## tetragonal TiTaNb<sub>2</sub>N<sub>4</sub> (space group P4mm, #99), with the lattice vectors of HfTaNb<sub>2</sub>N<sub>4</sub>
r2SCAN results
mean nearest-neighbour distance: 2.205 Å
⟨d<sub>NN</sub>⟩ (Ti site, 6-fold coordination): 2.212 Å

## trigonal PdCo<sub>2</sub>InSb (space group P3m1, #156)
MACE-MPA-0 (machine-learned potential) results
frequency of the lowest Γ-point optical mode (negative values denote imaginary frequencies): 80.94 cm^-1

## monoclinic MnCo<sub>3</sub>Ga<sub>2</sub> (space group P2/m, #10)
PBEsol results
calculated E<sub>gap</sub>: 0.00 eV

## tetragonal Ti<sub>3</sub>AuAl<sub>2</sub> (space group P4/mmm, #123)
PBEsol results
c<sub>33</sub>: 187.5 GPa
c<sub>44</sub>: 112.2 GPa
free-carrier plasma energy averaged over all directions: 4.322 eV
in-plane Drude plasma frequency: 4.753 eV
unscreened plasma frequency along c: 3.296 eV
orientation-averaged ρλ product: 9.626 10⁻¹⁶ Ω m²

## VWPt6 (space group P-6m2)
r2SCAN results
density of states within about 0.2 eV of the Fermi energy: 0.566 states/eV per atom

## LuBiO4 (space group P2/c)
r2SCAN results
remark: doubtful
direction-averaged hole mass m<sub>h</sub> (harmonic mean): 2.166 m_e

## tetragonal YbNi<sub>2</sub>Si<sub>2</sub> (space group I4/mmm, #139), (100) in-plane biaxial strain of +1.5%
PBEsol results
volume: 14.6 A^3/atom

## CdSiN2 (space group I-42d), -2.4% biaxial strain in the (001) plane
DD-RSH-CAM results
calculated E<sub>gap</sub>: 3.59 eV

## tetragonal TiCuRhGa (space group I-4m2, #119), with the lattice vectors of TiIrRhGa
PBEsol results
density of states within about 0.2 eV of the Fermi energy: 0.989 states/eV per atom
average Fermi velocity: 1.699 10⁵ m/s
free-carrier plasma energy averaged over all directions: 2.656 eV
in-plane Drude plasma frequency: 2.688 eV
unscreened plasma frequency along c: 2.590 eV
orientation-averaged ρλ product: 14.63 10⁻¹⁶ Ω m²

## trigonal ZrPt<sub>3</sub>S<sub>8</sub> (space group P-3m1, #164)
LDA results
formation energy per atom: -0.82 eV per atom

## monoclinic CdSbI (space group P2<sub>1</sub>/m, #11)
LDA results
formation energy per atom: -0.41 eV per atom

## TiNiGe (space group P-62m)
r2SCAN results
density of states within about 0.4 eV of the Fermi energy: 0.638 states/eV per atom
frequency of the highest optical mode at Γ in the computed cell: 312.6 cm^-1

## cubic RuAgZnSn (space group F-43m, #216)
MACE-MPA-0 (machine-learned potential) results
formation energy per atom: 0.07 eV per atom

## monoclinic Cs<sub>3</sub>RbPd<sub>2</sub>Te<sub>4</sub> (space group C2, #5), 1 GPa
revPBE0 results
calculated lowest direct bandgap: 2.224 eV

## Heusler TiRu<sub>2</sub>Al
MS2 results
remark: doubtful: it includes the strain energy of another functional's geometry
formation energy per atom: -0.79 eV per atom

## Ca2LaTaO6 (space group R-3), at 5 GPa
optB88-vdW results
calculated E<sub>gap</sub>: 3.70 eV